Calculated properties

r2SCAN+rVV10 run on tetragonal Cs2PbCl4 (I4/mmm) finished: energy above the convex hull = 31 meV per atom, E_coh = 3.37 eV/atom, density ρ = 3.79 g cm⁻³, spin-orbit-corrected formation energy per atom = -1.907 eV/atom